{"formula": "CrFe5Rh6", "sg": "Immm", "xc": "r2SCAN", "ρλ product along the least favorable axis [×10⁻¹⁶ Ω m²]": 22.6, "spin polarization of the current [%]": 78}
{"formula": "CaLaAlO4", "sg": "I4mm", "xc": "r2SCAN", "elastic shear modulus [GPa]": 90.5, "E [GPa]": 230, "Poisson's ratio ν": 0.27, "density [g/cm³]": 5.30, "K [GPa]": 169, "universal anisotropic index": 0.43}
{"formula": "Pt2GaTe3", "sg": "P-3m1", "xc": "HSE06", "computed band-gap energy (incl. SOC) [eV]": 0.00}
{"formula": "Y2Ga", "sg": "I4/mcm", "xc": "r2SCAN", "intraband plasma frequency [eV]": 3.25, "Fermi-surface rms average of v_F [×10⁵ m/s]": 4.07, "electrical resistivity times electron MFP [×10⁻¹⁶ Ω m²]": 20.2, "minimum plasma energy ħω_p [eV]": 2.66, "maximum plasma frequency [eV]": 4.18, "ρ_0λ along the best axis [×10⁻¹⁶ Ω m²]": 13.7}
{"formula": "AuGeS", "sg": "Pmn21", "xc": "r2SCAN", "ratio of absorption cross-section to particle volume for a small sphere suspended in water at wavelengths of 400 to 700 nm [μm²/μm³]": 13, "ratio of absorption cross-section to particle volume for a small sphere suspended in water at wavelengths of 700 to 1350 nm [μm²/μm³]": 7.0}
{"formula": "Ag2Zn2Al", "sg": "C2/c", "xc": "r2SCAN", "ratio of absorption cross-section to particle volume for a small sphere suspended in water at wavelengths of 400 to 700 nm [μm²/μm³]": 9.4, "ratio of absorption cross-section to particle volume for a small sphere suspended in water at wavelengths of 700 to 1350 nm [μm²/μm³]": 5.3}
{"formula": "V2FeNi", "sg": "P4/mmm", "xc": "r2SCAN", "intraband plasma frequency [eV]": 4.93, "Fermi-surface rms average of v_F [×10⁵ m/s]": 3.17, "electrical resistivity times electron MFP [×10⁻¹⁶ Ω m²]": 7.16, "minimum plasma energy ħω_p [eV]": 4.71, "maximum plasma frequency [eV]": 5.04, "ρ_0λ along the best axis [×10⁻¹⁶ Ω m²]": 6.89}
{"formula": "K3Sr2WO6", "sg": "P-1", "xc": "r2SCAN+U shifted to the HSE06 gap", "computed absorption onset energy minus bandgap [eV]": 0.26, "direct optical absorption onset E_onset at 10 μm⁻¹ [eV]": 4.37, "direct absorption coefficient at 589 nm [per μm]": 1.2, "maximum theoretical PV efficiency for a 0.5-micrometer-thick absorber (direct absorption only) [%]": 12.7}
{"formula": "potassium metavanadate", "sg": "Pbcm", "xc": "r2SCAN", "formation energy [eV atom⁻¹]": -2.54, "lab value": "formation enthalpy -1170 kJ/mol (orthorhombic)"}
{"formula": "Fe11Ga13O32", "sg": "P-1", "xc": "r2SCAN+U", "m_e* at 2° from a [m_e]": 1.8, "electron effective mass at 5° from the normal to the ac plane [m_e]": 26}
{"formula": "cesium hydrogen sulfate", "sg": "P21/m", "xc": "r2SCAN", "n-type DOS effective mass [m_e]": 0.49, "effective density of states in the conduction band at room temperature [per cm³]": 8.6e+18, "CB1–CB2 separation [eV]": 1.30, "hole mass [m_e]": 27, "m_h* (DOS) [m_e]": 17, "VB effective density of states at room temperature [per cm³]": 1.8e+21}
{"formula": "potassium tetrachloroiodate", "sg": "I4/mcm", "xc": "r2SCAN with spin–orbit coupling", "spin splitting ΔE_VB [meV]": 0.00, "valence-band spin-splitting coefficient α [eV Å]": 0.00, "conduction-electron spin splitting [meV]": 0.00, "linear spin-splitting coefficient of the conduction band [eV Å]": 0.00}